First-principles data

Task: estimate the LDA result for WTiB2 [No. 38] (remark: doubtful).
Answer: mean Fermi speed 4.565 10⁵ m/s